Calculated properties

We ran LAK on r2SCAN geometries on an O atom (bonded to 2 Ga at 1.81 to 1.83 Å) (the higher in coupling of 2 such) in In-Ga-O in the amorphous phase (In:Ga at. ratio 1:5) (defect-free quenched configuration #6) (remark: such values missed their lab check; a learned potential made the glass) and found that its C_Q(¹⁷O) is 5.37 MHz.
When an O atom (bonded to 2 In and 2 Zn; 2.64 Å from the defect) at an O vacancy (charge +2; the missing O was bonded to 1 In and 3 Zn; nearest metals Zn at 2.2 Å, In at 2.3 Å, Zn at 2.3 Å, Zn at 2.9 Å and Zn at 3.7 Å) in amorphous mixed oxide of indium, gallium and zinc in the atomic proportions 5:1:6 is calculated with HSE06 on r2SCAN geometries (remark: such values missed their lab check; a learned potential made the glass; includes a lasting rearrangement of the glass), the C_Q(¹⁷O) is 2.99 MHz.
We ran HSE06 on r2SCAN geometries on an O atom (bonded to 2 In, 1 Ga and 1 Zn; 2.68 Å from the defect) at an O vacancy (charge 0; the missing O was bonded to 3 In and 1 Ga; nearest metals In at 1.5 Å, Ga at 1.8 Å, In at 2.3 Å, In at 2.4 Å and Zn at 3.0 Å) in amorphous In-Ga-Zn oxide (In:Ga:Zn = 3:1:2) (remark: such values missed their lab check; a learned potential made the glass; it may ionize in a larger cell) and found that its C_Q(¹⁷O) is -4.36 MHz.
When an O atom (bonded to 1 Ga and 3 Zn; 3.41 Å from the defect) at an O vacancy holding two H (charge 0; as two H on metals; the missing O was bonded to 2 Ga and 1 Zn; nearest metals Zn at 1.7 Å, Ga at 2.3 Å, Ga at 2.3 Å, Zn at 3.4 Å and Ga at 3.4 Å) in Ga-Zn-O in the amorphous phase (Ga:Zn at. ratio 1:2) is calculated with LAK on r2SCAN geometries (remark: such values missed their lab check; a learned potential made the glass), the C_Q(¹⁷O) is 1.91 MHz.
When an O atom (bonded to 1 Ga and 3 Zn at 1.85 to 2.06 Å) in amorphous mixed oxide of indium, gallium and zinc in the atomic proportions 2:1:3 (defect-free quenched configuration #3) is calculated with LAK on r2SCAN geometries (remark: such values missed their lab check; a learned potential made the glass), the C_Q(¹⁷O) is -2.77 MHz.
When an O atom (bonded to 2 In, 1 Ga and 1 Zn at 1.94 to 2.38 Å) in amorphous In-Ga-Zn oxide (In:Ga:Zn = 1:2:1) (defect-free, quenched sample 7) is calculated with LAK on r2SCAN geometries (remark: such values missed their lab check; a learned potential made the glass), the C_Q(¹⁷O) is -1.72 MHz.
When an O atom (bonded to 2 In and 1 Ga; 2.63 Å from the defect) at interstitial H (charge -1; as H on metal; nearest metals Ga at 1.8 Å, In at 2.0 Å, In at 2.1 Å, Ga at 3.0 Å and Ga at 3.6 Å) in amorphous In-Ga oxide (In:Ga = 1:2) is calculated with HSE06 on r2SCAN geometries (remark: such values missed their lab check; a learned potential made the glass; usually not the lowest form at this charge), the C_Q(¹⁷O) is 6.20 MHz.
When an O atom (bonded to 2 Ga and 1 Zn at 1.86 to 1.96 Å) in amorphous mixed oxide of indium, gallium and zinc in the atomic proportions 1:3:6 (defect-free quenched configuration #8) is calculated with r2SCAN with semicore states (remark: such values missed their lab check; a learned potential made the glass), the C_Q(¹⁷O) is 5.35 MHz.
When an O atom (bonded to 4 In at 2.11 to 2.31 Å) in amorphous mixed oxide of indium, gallium and zinc in the atomic proportions 4:1:1 (defect-free quenched configuration #6) is calculated with r2SCAN with semicore states (remark: such values missed their lab check; a learned potential made the glass), the C_Q(¹⁷O) is 2.21 MHz.
We ran r2SCAN meta-GGA on an O atom (bonded to 3 In and 1 Ga; 3.71 Å from the defect) at an O vacancy (charge 0; the missing O was bonded to 4 In; nearest metals In at 1.7 Å, In at 1.9 Å, In at 2.3 Å, In at 2.4 Å and Ga at 3.5 Å) in In-Ga-O in the amorphous phase (In:Ga at. ratio 2:1) (remark: such values missed their lab check; a learned potential made the glass; it may ionize in a larger cell) and found that its C_Q(¹⁷O) is 3.34 MHz and its electric field gradient asymmetry parameter is 0.32.
When an O atom (bonded to 3 Ga; 2.34 Å from the defect) at interstitial H (charge -1; as H on metal; nearest metals Ga at 1.6 Å, Zn at 2.4 Å, Ga at 2.8 Å, Zn at 2.9 Å and Ga at 3.0 Å) in amorphous mixed oxide of indium, gallium and zinc in the atomic proportions 1:4:1 is calculated with HSE06 on r2SCAN geometries (remark: such values missed their lab check; a learned potential made the glass; usually not the lowest form at this charge), the C_Q(¹⁷O) is 5.80 MHz.
When an O atom (bonded to 2 In and 1 Ga; 3.36 Å from the defect) at an O vacancy holding one H (charge +1; as H on metal; the missing O was bonded to 1 In, 1 Ga and 2 Zn; nearest metals Zn at 1.9 Å, Zn at 2.0 Å, Ga at 2.1 Å, In at 2.4 Å and In at 3.3 Å) in amorphous In-Ga-Zn oxide (In:Ga:Zn = 2:3:1) is calculated with LAK on r2SCAN geometries (remark: such values missed their lab check; a learned potential made the glass), the C_Q(¹⁷O) is 5.40 MHz.
When an O atom (bonded to 4 In at 2.15 to 2.34 Å) in amorphous In2O3 (a-In2O3) (defect-free quenched configuration #5) is calculated with LAK on r2SCAN geometries (remark: such values missed their lab check; a learned potential made the glass), the C_Q(¹⁷O) is -3.15 MHz.
When an O atom (bonded to 4 Zn; 3.21 Å from the defect) at an O vacancy (charge 0; the missing O was bonded to 5 Zn; nearest metals Zn at 1.9 Å, Zn at 2.0 Å, Zn at 2.1 Å, Zn at 2.4 Å and Zn at 2.6 Å) in Ga-Zn-O in the amorphous phase (Ga:Zn at. ratio 1:5) is calculated with LAK on r2SCAN geometries (remark: such values missed their lab check; a learned potential made the glass), the C_Q(¹⁷O) is 2.91 MHz.
We ran HSE06 on r2SCAN geometries on an O atom (bonded to 2 In and 1 Ga; 3.31 Å from the defect) at interstitial H (charge -1; as a hydroxyl; nearest metals Ga at 2.5 Å, In at 2.5 Å, In at 2.7 Å, In at 2.7 Å and In at 2.8 Å) in amorphous In-Ga oxide (In:Ga = 1:1) (remark: such values missed their lab check; a learned potential made the glass; it may ionize in a larger cell; metals trap two of the electrons, and in HSE06 such forms are almost never as stable as charge +1; includes a lasting rearrangement of the glass) and found that its C_Q(¹⁷O) is 5.64 MHz.
We ran HSE06 on r2SCAN geometries on an O atom (bonded to 1 In and 3 Zn; 3.35 Å from the defect) at interstitial H (charge -1; as H on metal; nearest metals Zn at 1.6 Å, In at 1.9 Å, Ga at 3.4 Å, Zn at 3.5 Å and Zn at 3.5 Å) in amorphous mixed oxide of indium, gallium and zinc in the atomic proportions 2:1:2 (remark: such values missed their lab check; a learned potential made the glass; usually not the lowest form at this charge; the sign means little, as η is near 1) and found that its C_Q(¹⁷O) is -3.40 MHz.
When an O atom (bonded to 2 Ga and 1 Zn; 3.43 Å from the defect) at interstitial H (charge +1; as a hydroxyl; nearest metals Ga at 2.4 Å, Zn at 2.4 Å, Ga at 2.6 Å, Ga at 3.1 Å and Ga at 3.3 Å) in Ga-Zn-O in the amorphous phase (Ga:Zn at. ratio 2:1) is calculated with LAK on r2SCAN geometries (remark: such values missed their lab check; a learned potential made the glass), the C_Q(¹⁷O) is 5.00 MHz.
We ran LAK on r2SCAN geometries on an O atom (bonded to 3 Ga; 2.57 Å from the defect) at interstitial H (charge -1; as H on metal; nearest metals Ga at 1.5 Å, Zn at 2.1 Å, Ga at 2.7 Å, Zn at 2.9 Å and Ga at 3.1 Å) in Ga-Zn-O in the amorphous phase (Ga:Zn at. ratio 1:1) (remark: such values missed their lab check; a learned potential made the glass; usually not the lowest form at this charge) and found that its C_Q(¹⁷O) is 5.10 MHz.
We ran LAK on r2SCAN geometries on an O atom (bonded to 3 In and 1 Zn; 2.85 Å from the defect) at an O vacancy holding two H (charge 0; as two H on metals; the missing O was bonded to 2 In and 1 Zn; nearest metals Zn at 1.9 Å, In at 2.2 Å, In at 2.4 Å, Zn at 3.2 Å and In at 3.4 Å) in amorphous In-Zn oxide (In:Zn = 5:1) (remark: such values missed their lab check; a learned potential made the glass; the structure isn't a minimum in HSE06) and found that its C_Q(¹⁷O) is 1.37 MHz.
We ran LAK on r2SCAN geometries on an O atom (bonded to 2 In and 1 Ga at 1.83 to 2.20 Å) in amorphous mixed oxide of indium, gallium and zinc in the atomic proportions 3:1:1 (defect-free quenched configuration #7) (remark: such values missed their lab check; a learned potential made the glass) and found that its C_Q(¹⁷O) is 4.96 MHz.
We ran LAK on r2SCAN geometries on an O atom (bonded to 3 Ga at 1.88 to 1.94 Å) (the lower in coupling of 2 such) in amorphous Ga2O3 (a-Ga2O3) (defect-free quenched configuration #7) (remark: such values missed their lab check; a learned potential made the glass) and found that its C_Q(¹⁷O) is 5.75 MHz.
When an O atom (bonded to 1 In and 3 Zn; 3.70 Å from the defect) at an O vacancy holding two H (charge 0; as two H on metals; the missing O was bonded to 4 Zn; nearest metals Zn at 1.7 Å, Zn at 2.0 Å, Zn at 2.5 Å, Zn at 3.1 Å and Zn at 3.4 Å) in In-Zn-O in the amorphous phase (In:Zn at. ratio 1:3) is calculated with r2SCAN meta-GGA (remark: such values missed their lab check; a learned potential made the glass; includes a lasting rearrangement of the glass), the C_Q(¹⁷O) is 1.74 MHz and the electric field gradient asymmetry parameter is 0.82.
When an O atom (bonded to 4 In; 3.98 Å from the defect) at an O vacancy with one H 2.5 Å away (charge -1; as H on metal; the missing O was bonded to 2 In and 2 Zn; the metals nearest to the vacant site are In at 1.7 Å, Zn at 1.8 Å, In at 2.1 Å, Zn at 2.3 Å and Ga at 3.4 Å) in InGaZnO4 (amorphous, low density, 5.24 g/cm³) is calculated with LAK on r2SCAN geometries (remark: such values missed their lab check; a learned potential made the glass; it may ionize in a larger cell; metals trap two of the electrons, and in HSE06 such forms are almost never as stable as charge +1), the C_Q(¹⁷O) is -2.17 MHz.
When an O atom (bonded to 2 In and 1 Ga; 3.88 Å from the defect) at interstitial H (charge +1; as a hydroxyl; nearest metals In at 2.5 Å, In at 2.6 Å, In at 2.6 Å, In at 2.7 Å and In at 3.2 Å) in amorphous In-Ga-Zn oxide (In:Ga:Zn = 10:1:1) is calculated with LAK on r2SCAN geometries (remark: such values missed their lab check; a learned potential made the glass), the C_Q(¹⁷O) is 3.90 MHz.